[HSEsol, of the electrons alone, at long wavelengths] CuZn2GaTe4 (I-42m): birefringence = 0.007, real part of the refractive index = 2.903
[r2SCAN, of the electrons alone, at long wavelengths] ordered Mg₀.₇₅Zn₀.₂₅S (No. 215): birefringence = 0.000, real part of the refractive index = 2.033
[HSE06, of the electrons alone, at long wavelengths] Ba₃ZnO₄ (No. 62): birefringence = 0.007, real part of the refractive index = 1.992
[r2SCANh, of the electrons alone, at long wavelengths] Sr₂Zn₃(PO₄)₂(TeO₃)₂ (No. 14): birefringence = 0.106, real part of the refractive index = 1.790
[r2SCAN, of the electrons alone, at long wavelengths] La2O2Te (I4/mmm): birefringence = 0.188, real part of the refractive index = 2.486
[r2SCAN, of the electrons alone, at long wavelengths] TiV₂O₇ (No. 205): birefringence = 0.000, real part of the refractive index = 2.204
[HSE06, on the structure from r2SCAN+U+rVV10, of the electrons alone, at long wavelengths] Y₃WO₇ (No. 63): birefringence = 0.040, real part of the refractive index = 2.051
[r2SCAN, of the electrons alone, at long wavelengths] Cd₄O₃(OH)₂ (No. 164): birefringence = 0.194, real part of the refractive index = 2.170